Calculated properties

| compound | system | functional | remark | result |
|---|---|---|---|---|
| Pca2₁ HfO2 with 3.12% Ba on cation sites, compensated by vacancies on 1.56% of O sites | (111) film at -1% biaxial strain, one quasi-random Hf31BaO63 cell, uniform polarization reversal with oxygen crossing the cation planes, through Pbcm | r2SCAN+rVV10 | not checked against measurements | polarization reversal barrier 151.7 meV per formula unit; ΔE(reversed − initial), same dopant site occupancy -2.6 meV per formula unit; switched charge density along c divided by two (Ps) 63.6 μC cm⁻²; projection of the spontaneous electric polarisation onto the film normal 37.4 μC cm⁻² |
| Nd-doped wurtzite GaN with Nd on 8.33% of cation sites | stress-free, one quasi-random Ga44Nd4N48 cell, lowest unconstrained path found for polarization reversal in 48 formula units | HSE06 on r2SCAN+rVV10 geometries | not checked against measurements | polarization reversal barrier 85.0 meV per formula unit |
| wurtzite AlN with B on 12.5% of the cation sites | stress-free, one quasi-random Al42B6N48 cell, uniform polarization reversal through the layered hexagonal structure | DFT (PBEsol) | not checked against measurements | polarization reversal barrier 268.4 meV per formula unit; ΔE(reversed − initial), same dopant site occupancy 0.1 meV per formula unit |
| polar orthorhombic Hf0.5Zr0.5O2 with Ge substituting for 6.25% of the cations | stress-free, one quasi-random Hf15Zr15Ge2O64 cell, uniform polarization reversal with oxygen crossing the cation planes, through Pbcm | DFT-LDA | not checked against measurements | polarization reversal barrier 149.8 meV per formula unit; ΔE(reversed − initial), same dopant site occupancy 1.0 meV per formula unit; switched charge density along c divided by two (Ps) 75.1 μC cm⁻² |
| polar orthorhombic Hf0.5Zr0.5O2 with Ge substituting for 6.25% of the cations | (001) film at -3% biaxial strain, one quasi-random Hf15Zr15Ge2O64 cell, uniform polarization reversal with oxygen crossing the cation planes, through Pbcm | r2SCAN+rVV10 | not checked against measurements | polarization reversal barrier 116.0 meV per formula unit; ΔE(reversed − initial), same dopant site occupancy 4.5 meV per formula unit; switched charge density along c divided by two (Ps) 72.3 μC cm⁻² |
| Mg/Hf co-substituted wurtzite GaN with cation-site fractions of 16.7% Mg and 16.7% Hf | stress-free, one quasi-random Ga32Mg8Hf8N48 cell, uniform polarization reversal through the layered hexagonal structure | DFT (PBEsol) | not checked against measurements | polarization reversal barrier 214.7 meV per formula unit; ΔE(reversed − initial), same dopant site occupancy -1.2 meV per formula unit; switched charge density along c divided by two (Ps) 120.6 μC cm⁻² |
| Zn/Si co-substituted wurtzite GaN with cation-site fractions of 4.17% Zn and 4.17% Si | stress-free, one quasi-random Ga44Zn2Si2N48 cell, uniform polarization reversal through the layered hexagonal structure | DFT-LDA | not checked against measurements | polarization reversal barrier 478.7 meV per formula unit; ΔE(reversed − initial), same dopant site occupancy 0.1 meV per formula unit; switched charge density along c divided by two (Ps) 137.4 μC cm⁻² |
| polar orthorhombic (space group No. 29) HfO2 co-substituted with Gd (6.25% of cation sites) and Ce (3.12% of cation sites) plus compensating O-site vacancies (1.56% of O sites) | stress-free, one quasi-random Hf29Gd2CeO63 cell, lowest unconstrained path found for polarization reversal in 32 formula units | r2SCAN meta-GGA | not checked against measurements | polarization reversal barrier 53.6 meV per formula unit |
| Sc-doped wurtzite AlN with Sc on 41.7% of cation sites | (0001) film at 0% biaxial strain, one quasi-random Al28Sc20N48 cell, lowest unconstrained path found for polarization reversal in 48 formula units | r2SCAN+rVV10 | not checked against measurements | polarization reversal barrier 56.4 meV per formula unit |
| Dy-doped wurtzite AlN with Dy on 33.3% of cation sites | stress-free, one quasi-random Al32Dy16N48 cell, lowest unconstrained path found for polarization reversal in 48 formula units | DFT-LDA | not checked against measurements | polarization reversal barrier 37.6 meV per formula unit |
| Pca2₁ Hf0.5Zr0.5O2 with 6.25% Y on cation sites, compensated by vacancies on 1.56% of O sites | stress-free, one quasi-random Hf15Zr15Y2O63 cell, uniform polarization reversal with the polar and spacer layers swapping roles | r2SCAN meta-GGA | not checked against measurements | polarization reversal barrier 48.1 meV per formula unit; ΔE(reversed − initial), same dopant site occupancy 16.0 meV per formula unit; switched charge density along c divided by two (Ps) 46.6 μC cm⁻² |
| layer-ordered yttrium-substituted HfO2 in the polar oIII phase (Pca2_1, 12.5 cat.% dopant filling consecutive cation planes in turn normal to a, compensated by V_O on 3.12% of the O sublattice) | stress-free, Hf28Y4O62 cell, uniform polarization reversal with the polar and spacer layers swapping roles | r2SCAN meta-GGA | not checked against measurements | polarization reversal barrier 62.5 meV per formula unit; ΔE(reversed − initial), same dopant site occupancy 36.8 meV per formula unit; switched charge density along c divided by two (Ps) 43.1 μC cm⁻² |